First-principles data

- rhombohedral Bi2 Se2 Sn1 Te2 (space group R3m), ε_biax = +1.6% in the (0001) plane: r2SCAN+rVV10 strain energy Es 3.479 meV per atom, mean in-plane stress σ∥ (positive = tensile) 1.107 GPa